crystal  space group  method  mean net atomic charge of Rb from Bader analysis [e]  mean net atomic charge of Mg from Bader analysis [e]  mean net atomic charge of Cl from Bader analysis [e]
orthorhombic RbMg2Cl5  Cmcm  r2SCAN+rVV10  0.86  1.74  -0.87